## dissociation of adsorbed Rh(hfac)(CO)2 into adsorbed Rh(hfac)(CO) and adsorbed CO on Rh(111) carrying 7.6 preadsorbed O atoms per nm², 1.57 nm² cell, hfac: hexafluoroacetylacetonate
harmonic transition-state theory on optB88-vdW//rev-vdW-DF2 results
remark: the same calculation in rev-vdW-DF2 missed its lab check on clean surfaces' barriers; the layer rearranges into a higher form than its reference, and a lower one may exist; the layer has a lower arrangement that the search missed; the search may have missed a lower arrangement of the layer; may be too fast, as any rise to the separated fragments isn't counted
log10 of the forward rate constant in s⁻¹ at 200 °C: 7.4
log10 of the forward rate constant in s⁻¹ at 300 °C: 8.4
log10 of the forward rate constant in s⁻¹ at 400 °C: 9.2

## α-cristobalite SiO2(101) with a single-silanol density of 4.9 nm⁻², reaction O-H* + O-Ta(NMe2)4* → (O)2Ta(NMe2)3* + HNMe2 (later ligand exchange; following O-H* + Ta(NMe2)5 → O-Ta(NMe2)4* + HNMe2; the grafted Ta is bonded to one O of the surface), simulation box cross-sectional area: 1.63 nm2
rev-vdW-DF2//r2SCAN+rVV10 results
remark: not checked against measurements
ΔE_rxn (to separated products): -0.22 eV
ΔE_rxn,sep at the best site found: -0.29 eV
reaction energy to the adsorbed products, before desorption: -0.71 eV
desorption energy E_des of the gaseous product: 0.49 eV

## copper dialuminide (I4/mcm, No. 140), Cl-O complex (off-center substitutional Cl at the Al site, interstitial O), structure: θ phase, supercell size: 96 sites
r2SCAN results
remark: not checked against measurements; the lone Cl has another site of nearly the same energy; may include binding to the vacancy beside Cl; only an order of magnitude, with no vibrational entropy
log₁₀ K_eq for the pairing reaction X + Y ⇌ XY at 100 °C (dilute limit, concentrations normalized per host atom): 4.5
log₁₀ K_eq for the pairing reaction X + Y ⇌ XY at 400 °C (dilute limit, concentrations normalized per host atom): 2.8

## interstitial H near SiO2 on polar GaN faces, interface 1: amorphous SiO2 on the (0001) Ga-terminated face of GaN, site 1.8 Å into the SiO2, bonded to 1 O at q = +1, to 1 Si at q = -1
HSE06 results
remark: one site in one model; the H stays a proton, with its electrons on the stack's own atoms
net spin magnetic moment in charge state 0: 1 μB
H–O bond length, the shortest bond of the H atom, in charge state 0: 0.997 angstrom
IAO atomic charge of H for the defect in charge state 0: 0.34 e
max. Hirshfeld spin per atom (Si, q = 0): 0.49 μB

## reactant complex of the gas-phase abstraction Pt(MeCp)(CH3)3 + Br → Pt(cyclo[C(CH2)CHCHCHCH])(CH3)3 + HBr, S = 1/2
PW6B95-D3(BJ)//ωB97X-D3(BJ) results
remark: not checked against measurements
298 K enthalpy referenced to the isolated reactants: -72.1 kJ mol⁻¹

## single interstitial Au atom in a-TaB2, initially placed in the largest voids and relaxed, averaged over sites
r2SCAN results
remark: a learned potential made the glass
Bader partial charge of gold at the transition state of the lowest-activation-energy hop: -0.78 e
atomic volume of Au from Bader analysis, saddle point of the easiest hop: 18.3 Å³
atomic magnetic moment of Au at the saddle of the minimum-barrier hop: 0 μB
minimum Au–neighbour separation at the saddle point of the most facile hop: 2.14 angstrom

## zinc-blende gallium(III) arsenide (F-43m, No. 216), O atom occupying an As lattice site next to a Si atom occupying a Ga lattice site (O_{As}–Si_{Ga}), q = +2, point group Cs
PBEsol at r2SCAN's lattice results
O-Si bond distance at the defect in the 64-site cell with one k-point: 1.645 angstrom

## ZrSiO4 (I41/amd), F on O's site next to interstitial H, charge +1, spin 1/2, about C1 symmetry, nucleus: F with 1 Si at 1.66 Å and 2 Zr at 2.35 to 2.54 Å, part of the defect, 2.35 Å from the atom with the most spin
HSE06 results
remark: this charge is never the stable one
N↑ − N↓ in the atom's Voronoi cell: 0.035 electrons
p-orbital spin population in the atom's PAW sphere: 0.003 electrons

## cubic indium(III) phosphide (F-43m, No. 216), C atom occupying an In lattice site (C_{In}), q = -1, C relaxed off-site, no electron–phonon scattering, defect density 1e20 cm⁻³, T = 300 K, relaxation time approximation
r2SCAN + T-matrix and Boltzmann transport results
remark: this method missed its lab check on dopants that give free carriers; the defect's scattering is probably a little low; rough, as its electronic state depends on the k-points
phonon frequency at 50% cumulative lattice thermal conductivity: 0.89 THz
phonon mean free path ℓ at which the normalised accumulated κ is 50%: 650 nm

## gas-phase dissociation ScCl2(OSiMe3) → ScCl(OSiMe3) + Cl
ωB97M-V//ωB97X-D3(BJ) results
remark: not checked against measurements
bond dissociation energy at 0 K: 5.25 eV

## baddeleyite (zirconium dioxide), native O interstitial (O_{i}), total magnetic moment 1 μB for q = -1 and 0 μB for q = -2
DD-r2SCAN results
remark: one charge is never the lowest (negative U); such values missed their lab check
0 K emission peak width (FWHM) for capture of a CBM electron by the -1 charge state: 0.66 eV

## m-HfO2(-111) surface with mixed hydroxylation, 2.3 bridging and 2.3 terminal OH per nm², reaction Cr(CO)6 → Cr(CO)5* + CO (neutral ligand's displacement), slab model with a 1.31 nm² lateral cell
HSE06-D3(BJ)//r2SCAN+rVV10 results
remark: not checked against measurements; a more strongly bound state lies off this path; the barrier may be largely the molecule's release from another site
barrier height referenced to the adsorbed state: 1.58 eV
ΔE‡_overall, largest rise from any state to a subsequent one, desorption step included: 1.58 eV